Calculated properties

Calculations on NaTe2IO8 (C2/c, no. 15) with r²SCAN yield a bulk modulus K of 54 GPa.
With r2SCAN+rVV10, we obtain for HgY3Te2 (Immm, no. 71) a bulk modulus K of 65 GPa.
With r²SCAN, we obtain for Zn3Ta3N (Fd-3m, no. 227) a bulk modulus K of 203 GPa.
With r²SCAN, we obtain for Pd6Cu7 (P63/mmc) a bulk modulus K of 172 GPa.
Calculations on Cu4MgSc3 (R-3m, no. 166) with r²SCAN yield a bulk modulus K of 90 GPa.
With r²SCAN, we obtain for CaSc3Ni8 (R3m) a bulk modulus K of 140 GPa.
With r2SCAN+rVV10, we obtain for Sn5SbTe4 (R-3m, no. 166) a bulk modulus K of 49 GPa.
Calculations on Fe3Zr (P63/mmc, no. 194) with r²SCAN yield a bulk modulus K of 148 GPa.